DFT results

r²SCAN+rVV10 gives monoclinic ZrO2 (P21/c) (epitaxial constraint: polar phase (011), biaxial strain +1%, orientation chosen by lowest energy for this phase) a mean Z* of Zr of 5.33 e and a mean Z* of O of -2.66 e.